When MgIr4Ga3 (P4/mmm) is calculated with r²SCAN, the bulk modulus B_0 is 227 GPa.
We ran r²SCAN on Au3Ga2Al (Pmmn) and found that its Fermi-level DOS projected onto Au 5d orbitals (per eV per Au atom) is 0.10, its Fermi-level DOS projected onto Ga 4s orbitals (per eV per Ga atom) is 0.11, its Fermi-level DOS projected onto Ga 4p orbitals (per eV per Ga atom) is 0.27 and its Fermi-level DOS projected onto Al 3p orbitals (per eV per Al atom) is 0.25.
When BiAlF6 (R-3) is calculated with r2SCAN shifted to the HSE06 gap, the static refractive index n(0) is 1.57, the clamped-ion dielectric permittivity ε(∞) is 2.46, the n at 589 nm is 1.59, the Δn (long-wavelength limit) is 0.000, the optical anisotropy Δn (589 nm) is 0.000 and the Abbe's number is 51.
When K2Pb4Si8O21 (P-1) is calculated with r²SCAN, the mean Bader effective charge Q_B of K is 0.89 e, the mean Bader effective charge Q_B of Pb is 1.43 e, the mean Bader effective charge Q_B of Si is 3.33 e and the mean Bader effective charge Q_B of O is -1.63 e.